First-principles data

[DFT (PBEsol)] monoclinic FeTh2S5 [C2/c], ferromagnetic: formation energy from the elements = -1.59 eV per atom